Calculations on Cs2AgSiBr5Cl in I4mm with HSE03 (remark: doubtful: this method may have relaxed the cell to another structure than the given one) yield an atomic volume of 32 A^3/atom. Calculations on FeCo3Pt in P21/m with r2SCAN yield a net spin moment of 1.8 Bohr magnetons per atom. Calculations on cubic ZnKRbTe in No. 216 (on the lattice of RbKHgTe) with r2SCAN yield an elastic stiffness constant C44 of 10.50 GPa, a ν_VRH of 0.252, an aggregate compressional wave velocity V_P of 2.699 km s⁻¹, a polycrystalline transverse sound velocity of 1.553 km s⁻¹ and an elastic Debye temperature θ_D of 152.8 K. With r²SCAN+D4, we obtain for hexagonal SbSeBr in No. 186 an enthalpy of formation of -0.5 eV/atom. Calculations on orthorhombic MoReSe₄ in No. 35 with vdW-DF-cx (remark: doubtful: it includes the strain energy of another functional's geometry) yield an enthalpy of formation of -0.4 eV/atom. With LDA, we obtain for rhombohedral ordered Mg₀.₂₅Hg₀.₇₅S₀.₅Se₀.₅ in No. 166 an electronic density of states near the Fermi level (within about 0.2 eV) of 0.423 states/eV per atom. Calculations on monoclinic ZnPb₅Se₆ in No. 12 (+3% uniaxial strain along [001], other dimensions held) with PBEsol (remark: doubtful) yield a harmonic average of the effective mass of holes over crystal directions of 0.245 mₑ. Calculations on orthorhombic Ni₅PtFeMn in No. 38 with BLYP yield a computed electronic band gap of 0.0 eV. Calculations on orthorhombic CN in No. 58 (at 4 GPa) with HSE12s (remark: doubtful: the k-points may have missed a band edge, or a crossing of bands) yield an effective mass of electrons of 1.02 mₑ. Calculations on C12H24N2Te2 in P-1 with MN12-SX yield a computed electronic band gap of 1.7 eV. With r²SCAN+D3(BJ), we obtain for Zr2SnSSe5 in Cm a distance from sulfur to the closest atom in its first coordination shell of 2.536 angstrom and a longest S–neighbour distance in the first coordination sphere of 2.663 angstrom. With M06-HF, we obtain for rhombohedral Ag₂KAsCl₆ in No. 148 a computed smallest direct gap of 8.746 eV. With r²SCAN+rVV10, we obtain for orthorhombic Be₄CdS₂Se₃ in No. 44 (remark: doubtful) an effective mass of electrons of 0.43 mₑ. Calculations on cubic perovskite SnPbO₃ with G0W0+BSE yield a median optical excitation energy of 6.051 eV. With MACE-MPA-0 (machine-learned potential), we obtain for tetragonal ZnAuAs in No. 111 an atomic volume of 20 A^3/atom. Calculations on CSi3 in P-4m2 with RPA@r²SCAN yield an enthalpy of formation of 0.2 eV/atom. With PBEsol, we obtain for La2Pd4GaAl3 in P-4m2 an elastic stiffness constant C11 of 155.8 GPa, an elastic stiffness constant C12 of 64.60 GPa, an elastic stiffness constant C13 of 96.22 GPa, an elastic stiffness constant C33 of 141.1 GPa and an elastic stiffness constant C44 of 20.92 GPa. With PET-OMat-S (machine-learned potential), we obtain for cubic ZnFeMnMo in No. 216 a wavenumber of the lowest-lying optical phonon at the Brillouin zone centre (negative if imaginary) of 163.2 1/cm. Calculations on triclinic C₆Cl₄F₈N₂O₆ in No. 2 with PBE0-1/3+SOC yield a computed smallest direct gap of 7.000 eV. With SOGGA11, we obtain for tetragonal Ir₂YGe₂ in No. 129 an atomic volume of 18 A^3/atom. With PBEsol, we obtain for monoclinic IrSbP in No. 14 (-0.8% biaxial strain in the (001) plane) an atomic volume of 18 A^3/atom. Calculations on ZnO in P3m1 with PBEsol yield a reflectance (589 nm) of 13.99 %, a refractive index n (λ = 589 nm) of 2.108, an extinction coefficient at 589 nm of 0.380, a refractive index n (λ = 193 nm) of 2.089, an extinction coefficient at 193 nm of 0.643 and a strong-absorption onset (α = 10 μm⁻¹) of 2.346 eV. Measurements on ZnO (wurtzite, P63mc) find a refractive index of 2.029 (one of two listed values). With LDA, we obtain for hexagonal SnFe₃Se₂ in No. 194 a wavenumber of the lowest-lying optical phonon at the Brillouin zone centre (negative if imaginary) of 19.83 1/cm. Calculations on Ag5FCl4 in I4/mmm with PET-MAD-S 1.6+D3(BJ) (machine-learned potential) yield an enthalpy of formation of -0.7 eV/atom.